rev-vdW-DF2 gives Ge2Al2Te5 [P-3m1] a heat of formation of -0.24 eV per atom.

PBE predicts that Co2Ni2GeSi3 [Pm] (remark: doubtful: it includes the strain energy of another functional's geometry) has a heat of formation of -0.44 eV per atom.

PBEsol gives Cs2CuAsBr6 [P4/mmm] a heat of formation of -1.09 eV per atom.

PET-MAD-S 1.6 (machine-learned potential) gives SbBP2 [P3m1] a heat of formation of 0.14 eV per atom.

PET-OMAD-S (machine-learned potential) predicts that ScNb [R-3m] has a heat of formation of 0.21 eV per atom.

MACE-MPA-0 (machine-learned potential) predicts that W2Mo2SeTe7 [P3m1] (remark: doubtful: it includes the strain energy of another functional's geometry) has a heat of formation of -0.25 eV per atom.

PBEsol gives y-YPS a heat of formation of -3.30 eV per atom.

r2SCAN gives TiMo2ReSe8 [P-6m2] (remark: doubtful: it includes the strain energy of another functional's geometry) a heat of formation of -0.69 eV per atom.

PW91 gives Ba2AlAsSe6 [P4/mmm] (remark: doubtful: it includes the strain energy of another functional's geometry) a heat of formation of -0.91 eV per atom.

r2SCAN+D3(BJ) gives Cu2In3 [C2/m] a heat of formation of 0.14 eV per atom.

LDA predicts that InGaSSe [R3m] (remark: doubtful: it includes the strain energy of another functional's geometry) has a heat of formation of -0.58 eV per atom.

PBE gives GeC3 [P-4m2] a heat of formation of 0.83 eV per atom.

MACE-MPA-0 (machine-learned potential) gives Si3GeN4SeO [P1] (P1 ordered phase, 38% dissimilar pairs) a heat of formation of -1.03 eV per atom.

PET-MAD-S 1.6 (machine-learned potential) gives In3AlP3Sb [Amm2] a heat of formation of -0.36 eV per atom.

LDA predicts that ordered Si0.5Ge0.25Sn0.25 [P3m1] (remark: doubtful: it includes the strain energy of another functional's geometry) has a heat of formation of 0.15 eV per atom.

r2SCAN gives magnesium monoxide (MgO) [F-43m] (remark: doubtful: it includes the strain energy of another functional's geometry) a heat of formation of -2.89 eV per atom. Experimentally, MgO (Fm-3m) has a formation enthalpy of -601.6 kJ/mol.

PBEsol+D3(BJ) gives Ga4P3F3 [C2] (remark: doubtful: it includes the strain energy of another functional's geometry) a heat of formation of -0.99 eV per atom.

LDA predicts that ordered HgS0.5Te0.5 [Cm] (remark: doubtful: it includes the strain energy of another functional's geometry) has a heat of formation of -0.12 eV per atom.

PBEsol predicts that SnZn2SeTe2 [Cm] has a heat of formation of -0.30 eV per atom.

PBE predicts that SrLa2ZrO6 [P21/c] (remark: doubtful: it includes the strain energy of another functional's geometry) has a heat of formation of -3.27 eV per atom.

PBE predicts that Ga3Al2N4As [R3m] has a heat of formation of -0.55 eV per atom.

PBE gives Ti2CoNiGe2 [Pmn21] a heat of formation of -0.64 eV per atom.

PBE gives Sr2HfSnO6 [P4/mmm] a heat of formation of -2.79 eV per atom.

SCAN gives Ag9In2Sn [P-3m1] (remark: doubtful: it includes the strain energy of another functional's geometry) a heat of formation of -0.01 eV per atom.